r2SCAN+rVV10 predicts that a neutral In vacancy (next to 2 N and 2 P) in In3AlNP3 in Amm2 (32-atom cell, from the pure elements) has a formation energy E_f of 4.63 eV.

MACE-MPA-0 (machine-learned potential) gives a neutral S vacancy in 2H-TaS2 in P63/mmc (24-atom cell, S-rich) (remark: doubtful: it includes the strain energy of another functional's geometry) a formation energy E_f of 2.43 eV.

DFT (LDA) gives neutral C in an interstitial position (Cᵢ) in Be₁₂Pt in I4/mmm, no. 139 (supercell size: 52 atoms, chemical potential limit: Pt-rich) (remark: doubtful: it includes the strain energy of another functional's geometry) a formation energy E_f of 3.08 eV.

DFT (LDA) gives a neutral missing N atom (VN) (next to 2 Al and 4 Sc) in ScAlN₂ in P4/mmm, no. 123 (supercell size: 32 atoms, reference: pure elements) (remark: doubtful: it includes the strain energy of another functional's geometry) a formation energy E_f of 4.27 eV.